DFT results

crystal; system; functional; remark; result
polar o-ZrO2 co-doped on the cation sublattice with La (6.25%) and Mo (3.12%); fully relaxed (zero stress), one Zr29La2MoO64 SQS realization, single ferroelectric domain, Voigt axes 1 ∥ long lattice vector and 3 ∥ P counted from fluorite; r2SCAN+rVV10; not checked against measurements; "piezoelectric modulus d33 -3.8 pm/V; piezoelectric modulus d31 -7.4 pm/V; piezoelectric modulus d32 -3.0 pm/V; piezoelectric modulus d15 -4.4 pm/V; piezoelectric modulus d24 8.7 pm/V; d33,f (clamped film, along c) -6.63 pm/V"
polar o-ZrO2 co-doped on the cation sublattice with Lu (12.5%) and Nb (12.5%); fully relaxed (zero stress), one Zr24Lu4Nb4O64 SQS realization, single ferroelectric domain, Voigt axes 1 ∥ long lattice vector and 3 ∥ P counted from fluorite; r2SCAN meta-GGA; not checked against measurements; "piezoelectric modulus d33 -2.2 pm/V; piezoelectric modulus d31 -7.3 pm/V; piezoelectric modulus d32 -3.2 pm/V; piezoelectric modulus d15 -5.3 pm/V; piezoelectric modulus d24 10.0 pm/V; d33,f (clamped film, along c) -4.80 pm/V"
La,Gd-codoped polar orthorhombic (Pca2_1) HfO2 with La on 6.25% and Gd on 6.25% of the cation sites and compensating vacancies on 3.12% of the O sites; fully relaxed (zero stress), one Hf28La2Gd2O62 SQS realization, single ferroelectric domain, Voigt axes 1 ∥ long lattice vector and 3 ∥ P counted from fluorite; r2SCAN+rVV10; not checked against measurements; "piezoelectric modulus d33 -1.5 pm/V; piezoelectric modulus d31 1.5 pm/V; piezoelectric modulus d32 -2.6 pm/V; piezoelectric modulus d15 1.3 pm/V; piezoelectric modulus d24 12.9 pm/V; d33,f (clamped film, along c) -2.01 pm/V"
wurtzite Al0.75Sc0.25N with Ti on 12.5% of the cation sites and compensating vacancies on 4.17% of the cation sites; stress-free, one quasi-random Al28Sc12Ti6N48 cell, single domain; DFT-LDA; "the same calculation in r2SCAN+rVV10 missed its lab check; uncertain, as one strain is very soft; functionals disagree widely"; piezoelectric modulus d33 392.7 pm/V